[r²SCAN+rVV10] half-OH, half-H terminated Ge(100)-(2×1) surface (one of each per dimer, every OH on the same side of the row) with Cl in place of 0.8 OH per nm², A = 1.28 nm² per surface cell (remark: from a provisional projection): mean Cl-Ge ICOHP (added Cl bonded to 1 Ge) = -5.89 eV, mean Cl-Ge bond order ICOBI (added Cl bonded to 1 Ge) = 0.83